DFT results

AM05 gives Pt_Co (3-fold site) in Co5B2Si (#69) (site fraction 1/20) an electronic density of states near the Fermi level (within about 0.4 eV) of 1.046 states/eV per atom, a spin polarization near the Fermi level of -21.42 %, a net μ_spin per cell of 6.27 Bohr magnetons and a largest atomic spin magnetic moment of 0.531 Bohr magnetons.
DFT-r2SCAN predicts that neutral V_Pt in Ti3PtSi4 (#6) (32-atom cell, chemical potentials of the pure elements) has an energy of formation of 1.63 eV.
vdW-DF-C09 gives Pt4Ag(10-11) (#166) (film thickness 7.2 Å) (remark: doubtful: it includes the strain energy of another functional's geometry) a surface energy of 2.36 J m-2.
HISS gives a slab cut parallel to the (11-20) plane of Mg3Pd (with a thickness of about 12 Å) a workfunction of 3.83 eV.
N12 predicts that Zr3GeSi (#65) has an electronic density of states near the Fermi level (within about 0.4 eV) of 0.719 states/eV per atom.
DFT-r2SCAN predicts that Mg2V2O7(1 1 0) (#12) (film thickness 5.0 Å) has a VBM depth below vacuum of 7.82 eV.
DFT-PBEsol gives Ag2Cu3F8(1 1 0) (#12) (film thickness 5.1 Å) a surface energy of 0.19 J m-2.
DFT-PBEsol predicts that a neutral N interstitial in YCo3 (C2/m) (36-atom cell, Y-rich) has an energy of formation of -0.34 eV.
optB88-vdW gives Co_Zn (site 2 of 3) in modified spinel Zn2SiO4 (site fraction 1/8) a substitutional energy of 1.96 eV.
DFT-r2SCAN gives the (100) surface of AuCu2SiS4 (I-42m) (10.7 Å film) an electronic density of states near the Fermi level (within about 0.2 eV) of 0.616 states/eV per atom.
DFT-r2SCAN predicts that neutral In_Ga in In4Ga2P3As3 (#115) (24 atoms/cell) has an average outward displacement of the defect's nearest neighbors of 0.130 Å and a max. displacement of host atoms of 0.138 Å.
r2SCAN+rVV10 predicts that neutral V_S (next to 3 Cu and 1 In) in CuInS2 (#160) (28-atom cell, chemical potentials of the pure elements) has an energy of formation of 1.43 eV.
r2SCAN+D3(BJ)-ATM gives a neutral I vacancy (site 1 of 3) in Na4LiI5 (Immm) (50-atom cell) a net μ_spin per cell of 1 Bohr magnetons and a largest atomic spin magnetic moment of 0.038 Bohr magnetons.
BLYP+D3 gives Na3LiN12 (C2/m) (remark: doubtful: it includes the strain energy of another functional's geometry) a ΔHf of -0.26 eV/atom.
DFT-r2SCAN predicts that full-Heusler HfPd2Sn(1 1 0) (film thickness 4.6 Å) has an electronic density of states near the Fermi level (within about 0.2 eV) of 0.648 states/eV per atom.
DFT-HSE06 gives the (110) surface of WPd2Ag (P4/mmm) (5.9 Å film) a theoretical bandgap energy of 0.00 eV.